* SrNbNO2 (space group P4mm), As substituting for N, 1 in 8: MACE-MPA-0 (machine-learned potential) substitution energy E_sub 2.16 eV
* KCuTe, film, in (11-20) orientation,, ca. 11 Å thick, in the ordered crystal's own setting: HSE06 hybrid DFT EA 2.27 eV
* InCrO2(11-20) (space group R-3m), thickness t = 9.0 Å: HSE06 hybrid DFT largest atomic spin magnetic moment 2.623 Bohr magnetons
* YCo4Ni8 (space group C2/m), Co_Ni[0] (10-fold site), calculated in a cell of 26 atoms: HISS near-Fermi-level density of states (DOS, window half-width ≈ 0.4 eV) 0.196 states/eV per atom, DOS spin polarization near E_F 9.71 %, net spin magnetisation per cell 28.48 Bohr magnetons, largest atomic spin magnetic moment 2.150 Bohr magnetons